First-principles data

Calculations on the Sc$_4$Rh$_3$Cu (110) surface [P4/mmm] (slab thickness = 11.2 Å) with r2SCAN+SOC yield a density of states within about 0.2 eV of the Fermi level of 0.683 states/eV per atom. Calculations on the (001) surface of NbRhNi2 [Pmmn] (9.2 Å film) with r2SCAN meta-GGA yield a density of states within about 0.2 eV of the Fermi level of 0.754 states/eV per atom. With r2SCAN-L, we obtain for the (110) surface of MgSc2Zn [P4mm] (8.9 Å film) a density of states within about 0.2 eV of the Fermi level of 1.138 states/eV per atom. Calculations on Y$_2$NiP [Amm2] with DFT (PBEsol) yield a density of states within about 0.2 eV of the Fermi level of 0.865 states/eV per atom, a mean Fermi velocity of 2.227 10⁵ m/s, a shear modulus (Hill average) of 55.80 GPa, a Young's modulus (Hill average) of 140.1 GPa, a Poisson's ratio (Hill average) of 0.255 and a longitudinal speed of sound in a polycrystal of 5.470 km/s. Calculations on the Ba$_3$Pd$_2$Cu$_2$ (010) surface [C2/m] (slab thickness = 10.9 Å) with DFT (PBEsol) yield a density of states within about 0.2 eV of the Fermi level of 0.531 states/eV per atom. Calculations on the TiRu$_3$RhAl$_3$ (110) surface [P4mm] (slab thickness = 10.6 Å) with r2SCAN meta-GGA yield a density of states within about 0.2 eV of the Fermi level of 0.728 states/eV per atom. With r2SCAN+rVV10, we obtain for the (11-20) surface of Ba2IrNiZn6 [R-3m] (6.6 Å film) a density of states within about 0.2 eV of the Fermi level of 0.499 states/eV per atom. With optB88-vdW, we obtain for LaPtPdAl$_2$ [P4/nmm] a density of states within about 0.2 eV of the Fermi level of 0.720 states/eV per atom.